Ba₂SrSbN [No. 123] was studied in r²SCAN+rVV10, where its density of states at the Fermi energy equals 0.042 per eV per atom.